uranium trioxide [P212121, orthorhombic], (100) face, 13.0-Å-thick slab / HISS / theoretical E_gap 4.6 eV [lab value: bulk UO3 (phase not stated): band gap = 2.3 eV]
ordered Mg0.25Cd0.25Zn0.5Te [P3m1, trigonal], (11-20) face, 8.8-Å-thick slab / vdW-DF2 (remark: doubtful: it includes the strain energy of another functional's geometry) / E_surf 0.2 J/m^2
Hf2O [Pnnm, orthorhombic], (001) face, 7.9-Å-thick slab / HSE06 (remark: doubtful: it includes the strain energy of another functional's geometry) / E_surf 2.0 J/m^2
Zn4S3Te [I-42m] / PBEsol / theoretical E_gap 1.6 eV
Y5ZrSb6 [C2/m, monoclinic], neutral Sb vacancy (V_Sb) (site 2 of 2), 36 atoms/cell / HSE06 / D(E) averaged from about 0.4 eV below to about 0.4 eV above EF 0.274 states/eV per atom
silica [R32, rhombohedral], (10-10) face, 4.6-Å-thick slab / PBEsol / electron affinity 3.5 eV [lab value: SiO2 (phase not stated): electron affinity = 0.9 eV]
Pd7Ag [Fm-3m], neutral Ag vacancy, 32-atom cell / r2SCAN / mean outward relaxation of the nearest neighbours around the defect -0.058 Å / maximum host-atom displacement 0.058 Å
Rb2PdCl3I [Amm2, orthorhombic] / sX-LDA / theoretical E_gap 2.0 eV
LaRhPtAl2 [P4/nmm, tetragonal], (100) face, 8.7-Å-thick slab / r²SCAN+rVV10 (remark: doubtful: it includes the strain energy of another functional's geometry) / E_surf 1.7 J/m^2
D022 titanium trialuminide, substitutional Au impurity at the Ti site (Au_Ti), substitution level 1/9 / r2SCAN / energy of substitution 1.7 eV
GaAl2BAs4 [Pmm2] / r²SCAN+D4 / theoretical max. energy gap near EF 0.964 eV / theoretical energy separation between the highest filled and lowest empty states 0.964 eV
A15 V3Ir / LDA / D(E) averaged from about 0.4 eV below to about 0.4 eV above EF 0.873 states/eV per atom
ordered In0.4Ga0.6As0.4Sb0.6 [Imm2, orthorhombic] / vdW-DF-cx (remark: doubtful: it includes the strain energy of another functional's geometry) / ΔEf -0.1 eV per atom
Sc2AgAuAl2 [P3, trigonal] / r2SCAN / V/N 18 Å^3/atom
PoGa2Se4 [I4/m, tetragonal], (100) face, 7.5-Å-thick slab / HSE06 / theoretical direct band gap 2.348 eV
GaAl3Sb4 [I-42m], Bi substituting for Sb, 1 in 20 / LDA (remark: doubtful: it includes the strain energy of another functional's geometry) / energy of substitution 0.4 eV
Hf2ZrZnP [Cmc21, orthorhombic] / PET-OMAD-S (machine-learned potential) / isotropic aggregate VS 2.283 km s⁻¹ / Debye temperature from elastic constants 285.4 K
Pb4SnSe5 [C2/m, monoclinic], (110) face, 8.1-Å-thick slab / HSE06 / theoretical E_gap 1.5 eV
Sc5Pd4Al [P4/mmm, tetragonal], (110) face, 4.6-Å-thick slab / r2SCAN / average nearest-neighbor distance ⟨dNN⟩ 2.666 Å / distance between the top and bottom atomic planes of the slab 2.491 Å / shortest interatomic distance d_min 2.632 Å
ordered Zr0.5Hf0.5S1.5Te0.5 [Cm, monoclinic] / TM (remark: doubtful: it includes the strain energy of another functional's geometry) / ΔEf -1.5 eV per atom
Au5Al [P-62m], neutral Al-on-Au antisite (next to 2 Al and 10 Au), 36-atom cell / BEEF-vdW / D(E) averaged from about 0.4 eV below to about 0.4 eV above EF 0.299 states/eV per atom
alpha-PbO2 [Pbcn], Sb substituting for Pb, 1 in 8 / r²SCAN+rVV10 / theoretical energy separation between the highest filled and lowest empty states 0.000 eV
Mg3GaSn4 [Pmmm] / PBEsol / D(E) averaged from about 0.4 eV below to about 0.4 eV above EF 0.446 states/eV per atom
SnGe2N4 [I-42d, tetragonal], substitutional In impurity at the Sn site (In_Sn), substitution level 1/4 / PBEsol / M_tot per cell 1 μB / highest spin moment of any atom 0.076 μB